Simulation summary

According to PBEsol, a 2D sheet of Pd$_{5}$SnTe$_{2}$ has a near-Fermi-level density of states (DOS, window half-width ≈ 0.4 eV) of 0.443 states/eV per atom. According to HSE06, a (0001)-oriented Mg$_{2}$Sc$_{2}$Ag$_{3}$ surface (R$\bar{3}$m, no. 166) (21.3 Å film) has a computed energy band gap of 0.0 eV.